Calculated properties

According to r2SCAN meta-GGA, TiNi3-type ThPd3 (P63/mmc) has a root-mean-square Fermi velocity of 5.52 10⁵ m/s.